{"compound": "ScTaO4", "space_group": "C2/c", "system": "at a pressure of 10 GPa", "method": "LDA", "volume per atom [Å³ per atom]": 9.9}
{"compound": "TaMo", "space_group": "R-3m", "system": "+1.5% isotropic strain within the (0001) plane", "method": "PBEsol", "volume per atom [Å³ per atom]": 16.6}